[r2SCAN meta-GGA] Ta3V3C (Fd-3m): density = 11.79 g/cm³, energy above competing phases = 22 meV/atom, cohesive energy = 6.85 eV/atom, states at Fermi level = 0.85 per eV per atom
[r2SCAN meta-GGA] PbSi17O36 (I-4), (101) facet (remark: may be polar): surface energy = 1.76 J/m2